Calculated properties

- cadmium orthosilicate (space group I$\bar{4}$2d): r2SCAN (remark: without LO-TO splitting) top zone-centre optical mode 916 cm^-1
- Pb$_4$SnS$_3$Te$_2$ (space group Imm2): TASK (remark: doubtful: the cells may differ in a second way, such as a distortion that only some of them made, so their differences needn't come from the stated change) effective mass of electrons 0.20 m_e
- intermetallic SrCuZn$_2$Sn (space group Imm2): r2SCAN+rVV10+SOC V/N 21 Å³ per atom
- H$_2$Pb$_2$SOI$_2$ (space group Cm): r2SCAN (remark: doubtful: it includes the strain energy of another functional's geometry) mixing energy relative to HPbOI and HPbSI in the C2/m structure 46.44 meV atom⁻¹
- intermetallic Cs$_4$BeBi$_2$ (space group R$\bar{3}$m): PBEsol Debye temperature from elastic constants 89.69 K
- InAlGa2As4 (space group Amm2): r2SCAN lowest zone-centre optic mode frequency (negative when imaginary) 50.62 cm^-1
- MgZnGeO$_4$ (space group Imma): PET-OMat-S+D3(BJ) (machine-learned potential) arithmetic mean of the Voigt and Reuss shear moduli 84.57 GPa, polycrystalline Young's modulus (Hill) 215.2 GPa, ν (Hill average) 0.272, isotropic aggregate V$_P$ 7.272 km s⁻¹, transverse acoustic velocity v$_T$ in polycrystalline form 4.068 km s⁻¹, Debye temperature from elastic constants 615.6 K
- Ba3In2O5Se (space group P4/mmm): HSE06 (remark: without LO-TO splitting) top zone-centre optical mode 694 cm^-1